Calculated properties

When Mg4Ga2AsPN8 (Pm) is calculated with GGA-PBEsol (remark: doubtful), the hole conductivity effective mass (directional harmonic mean) is 1.620 mₑ.